Simulation summary

- HfZr2TiSi4 (space group Pmm2), pressurized to 12 GPa: r²SCAN calculated E_gap 0.00 eV
- NaFeAs (space group P4/nmm), +2% uniaxial strain along [001]: LDA (remark: doubtful) near-Fermi-level density of states (DOS, window half-width ≈ 0.2 eV) 0.516 states/eV per atom
- PdAuSn8 (space group C222), +0.8% biaxial strain in the (010) plane: rSCAN (remark: doubtful) E_strained − E_unstrained 0.970 meV/atom
- SrLuCuS3 (space group Cmcm), under biaxial strain of +3% in the (001) plane: PBE calculated smallest direct gap 1.565 eV
- NaPb (space group P4/mmm): PW91 near-Fermi-level density of states (DOS, window half-width ≈ 0.2 eV) 0.461 states/eV per atom, ⟨v_F⟩ 10.43 10⁵ m/s
- Fe2Pt3Ni3 (space group Pmm2), under biaxial strain of +1.6% in the (001) plane: PBEsol longest Pt bond length in the first coordination shell 2.731 Å, strain perpendicular to the (001) plane -1.319 %
- LaYO3 (space group P3m1), +4.5% (10-10) biaxial strain, out-of-plane dimension fixed: PBE (remark: doubtful) hole conductivity effective mass (directional harmonic mean) 2.221 m_0
- Al4TeSe2S (space group P3m1): MACE-MPA-0+D3(BJ) (machine-learned potential) modulus of rigidity (Hill average) 12.79 GPa, VRH Young's modulus 32.86 GPa, c11 61.88 GPa, c12 21.41 GPa, c13 13.87 GPa, c33 27.72 GPa